formula & symmetry & functional & mean atomic volume of the MLFF-optimized structure [Å^3/atom] & E$_{f}$ (MLIP energies, MLIP-relaxed geometries) [eV/atom] & MLIP energy above competing phases (MLIP-relaxed structures) [meV per atom] \\
\hline
Rh$_{4}$Ir$_{3}$B$_{4}$ & P-6m2 & the learned potential PET-MAD, at its own relaxed structure and not DFT's & 11.19 & -0.144 & 192 \\